Computed values

Compound; Symmetry; System; Functional; Remark; Result
Bi2 In1 Sb1 Se3 Te3; -; Sb_Bi⁰ (next to 4 Se and 2 Te) in a sheet, supercell of 20 atoms; PBE+D3; -; CBM depth below vacuum 4.73 eV
trigonal Se4 Te2 Ti3; P-3m1; -; DFT-PBEsol; -; average DOS within approximately ±0.4 eV of the Fermi level 0.427 states/eV per atom
tetragonal ordered Ga0.2Al0.8P; I-4; (100) facet, 4.4 Å slab; DFT-r2SCAN; -; CBM depth below vacuum 5.06 eV
Ru3Al; Immm; -; SevenNet-l3i5 (machine-learned potential); "doubtful: it relaxed to a cell whose proportions differ from the given one's by over 8%; without LO-TO splitting"; maximum zone-center phonon frequency (no LO-TO splitting) 296 cm⁻¹
tetragonal Au1 F4 K1; I4/mcm; F_i⁰, supercell of 24 atoms; PBE+D3(BJ); -; "net spin magnetic moment per cell 1 μ_B; largest local magnetic moment (spin contribution) 0.438 μ_B"
monoclinic Li3 Mg2; C2/m; (110) facet, 9.1 Å slab; PBEsol+D3(BJ); doubtful; average DOS within approximately ±0.2 eV of the Fermi level 0.551 states/eV per atom
tetragonal ordered Ga0.8Al0.2As; I-4; (100) facet, 18.2 Å slab; DFT-PBE; -; CBM depth below vacuum 3.59 eV
rhombohedral Al3 C3 Zn1; R3m; (11-20) facet, 6.8 Å slab; DFT-r2SCAN; -; average DOS within approximately ±0.2 eV of the Fermi level 0.411 states/eV per atom